Crystal; System; Functional; Remark; ΔE_diss(0 K) [eV]
gas-phase dissociation SnMe2(vinyl)⁺ → SnMe2⁺ + C2H3; -; ωB97M-V//ωB97X-D3(BJ); not checked against measurements; 3.41
the gas-phase dissociation PtMe2⁺ → PtMe + CH3⁺; -; ωB97M-V//ωB97X-D3(BJ); "not checked against measurements; includes a large, rough spin-orbit shift"; 3.97
gas-phase dissociation NHMe⁻ → CH3⁻ + NH; parent molecule: methylaminyl radical; ωB97M-V//ωB97X-D3(BJ); not checked against measurements; 3.69
gas-phase dissociation SnMe2(NH2)2⁺ → SnMe(NH2)2⁺ + CH3; -; ωB97M-V//ωB97X-D3(BJ); not checked against measurements; 1.05
gas-phase unimolecular decomposition of the Bi(OH)3 cation to the Bi(OH)2 cation and neutral OH; -; ωB97M-V//ωB97X-D3(BJ); not checked against measurements; 0.92
loss of neutral PH3 from gas-phase B(PH3)⁻ to give B⁻; -; ωB97M-V//ωB97X-D3(BJ); not checked against measurements; 0.77
gas-phase dissociation GeMe2(vinyl)⁺ → GeMe2 + C2H3⁺; -; ωB97M-V//ωB97X-D3(BJ); "not checked against measurements; a structure keeps a stray imaginary mode"; 4.68
the gas-phase dissociation FeCl2(CO)3⁺ → FeCl2(CO)2⁺ + CO; -; ωB97M-V//ωB97X-D3(BJ); "not checked against measurements; a ground state's spin is unsure"; 0.46
dissociation of SiClBr2I⁻ into SiBr2I and Cl⁻ in the gas phase; -; ωB97M-V//ωB97X-D3(BJ); not checked against measurements; 2.30
gas-phase dissociation AlF3(OMe2)⁺ (in loosely held pieces) → AlF2(OMe2) + F⁺; -; ωB97M-V//ωB97X-D3(BJ); not checked against measurements; 13.68
gas-phase dissociation SnH2(thf)⁻ (in loosely held pieces) → SnH(thf) + H⁻; thf: tetrahydrofuran; ωB97M-V//ωB97X-D3(BJ); not checked against measurements; 2.74
reaction Ir(PH3)⁺(g) → Ir⁺(g) + PH3(g); -; ωB97M-V//ωB97X-D3(BJ); "not checked against measurements; a ground state's spin is unsure"; 3.56
gas-phase dissociation ZnMe2(NCMe)⁺ → ZnMe2⁺ + MeCN; NCMe: acetonitrile; ωB97M-V//ωB97X-D3(BJ); not checked against measurements; 1.63
gas-phase dissociation Zr(NMe2)(OH)⁺ → Zr(OH) + NMe2⁺; -; ωB97M-V//ωB97X-D3(BJ); "not checked against measurements; a ground state's spin is unsure; the ion is taken intact, though it has a lower isomer"; 6.84
gas-phase dissociation ZnMe(NiPr2)⁺ → ZnMe⁺ + NiPr2; -; ωB97M-V//ωB97X-D3(BJ); not checked against measurements; 3.31
gas-phase dissociation Si(NMe2)2(OH)⁺ → Si(NMe2)2⁺ + OH; -; ωB97M-V//ωB97X-D3(BJ); not checked against measurements; 5.59
gas-phase dissociation GaMe2(SiCl3)⁻ → GaMe(SiCl3) + CH3⁻; -; ωB97M-V//ωB97X-D3(BJ); not checked against measurements; 4.17
PI⁺ formation from gaseous POI⁺ by neutral loss of O; -; ωB97M-V//ωB97X-D3(BJ); not checked against measurements; 5.38
gas-phase dissociation Mo(NtBu)2Me⁻ → Mo(NtBu)Me + NtBu⁻; -; ωB97M-V//ωB97X-D3(BJ); "not checked against measurements; the double hybrid and the other functionals disagree; a ground state's spin is unsure"; 5.63
dissociation of HfCl2(OH)⁻ into HfCl(OH) and Cl⁻ in the gas phase; -; ωB97M-V//ωB97X-D3(BJ); "not checked against measurements; the spin-orbit correction may lower a closed shell slightly too much"; 2.50
the gas-phase dissociation Ru(allyl)(CO)3⁻ → Ru(allyl)(CO)2⁻ + CO; -; ωB97M-V//ωB97X-D3(BJ); not checked against measurements; 1.36
HfCl(OH)2⁺ formation from gaseous HfCl2(OH)2⁺ by neutral loss of Cl; -; ωB97M-V//ωB97X-D3(BJ); not checked against measurements; 1.52
gas-phase dissociation GaMeF2⁺ → GaF2 + CH3⁺; -; ωB97M-V//ωB97X-D3(BJ); not checked against measurements; 1.96
the gas-phase dissociation BMe2(OMe)⁺ → BMe2⁺ + OCH3; -; ωB97M-V//ωB97X-D3(BJ); not checked against measurements; 2.15